Calculated properties

formula & symmetry & method & result \\
\hline
Zr$_{5}$TiRh$_{6}$ & C2/m, no. 12 & r2SCAN meta-GGA & elastic constant (C11) 250 GPa; elastic constant (C12) 152 GPa; elastic constant (C13) 121 GPa; elastic constant (C22) 255 GPa; elastic constant (C23) 161 GPa; elastic constant (C33) 234 GPa \\
ZrPdSb & Pnma, no. 62 & r2SCAN meta-GGA & elastic constant (C44) 56.1 GPa; elastic constant (C55) 20.2 GPa; elastic constant (C66) 31.6 GPa \\
SrIrSn$_{2}$ & Cmcm, no. 63 & r2SCAN meta-GGA & elastic constant (C11) 148 GPa; elastic constant (C12) 37.9 GPa; elastic constant (C13) 79.7 GPa; elastic constant (C22) 77.4 GPa; elastic constant (C23) 32.0 GPa; elastic constant (C33) 117 GPa \\
hafnium triselenide & P2$_{1}$/m, no. 11 & r²SCAN+rVV10 & elastic constant (C11) 104 GPa; elastic constant (C12) 19.2 GPa; elastic constant (C13) 9.4 GPa; elastic constant (C22) 141 GPa; elastic constant (C23) 16.7 GPa; elastic constant (C33) 51.1 GPa \\
C$_{22}$H$_{26}$Cd$_{2}$N$_{8}$O$_{18}$ & P$\bar{1}$, no. 2 & r²SCAN+rVV10 & elastic constant (C44) 7.8 GPa; elastic constant (C55) 10.3 GPa; elastic constant (C66) 9.9 GPa; elastic constant (C14) -0.3 GPa; elastic constant (C15) -4.6 GPa; elastic constant (C16) -2.5 GPa \\
YCu$_{2}$Al$_{2}$ & I4/mmm, no. 139 & r2SCAN meta-GGA & elastic constant (C11) 164 GPa; elastic constant (C12) 58.3 GPa; elastic constant (C13) 84.2 GPa; elastic constant (C33) 145 GPa; elastic constant (C44) 62.2 GPa; elastic constant (C66) 51.9 GPa \\
WIr2Pt4 & C2/m & r2SCAN meta-GGA & elastic constant (C11) 467 GPa; elastic constant (C12) 251 GPa; elastic constant (C13) 199 GPa; elastic constant (C22) 458 GPa; elastic constant (C23) 231 GPa; elastic constant (C33) 468 GPa \\
La$_{2}$ScHfAs$_{4}$ & P2/m, no. 10 & r2SCAN meta-GGA & elastic constant (C46) 21.9 GPa \\